Calculated properties

With HSE06+D3, we obtain for CuSbI (#166) a calculated band gap of 1.29 eV.